Ag₂Zn₃Ga₂ (space group No. 12), (001) surface, 6.5 Å film / HSE06 hybrid DFT (remark: doubtful: it includes the strain energy of another functional's geometry) / E_surf: 0.64 J/m²
CrNi2 (space group I4/mmm), (001) surface, 5.3 Å film / BLYP / average DOS within approximately ±0.2 eV of the Fermi level: 1.370 states/eV per atom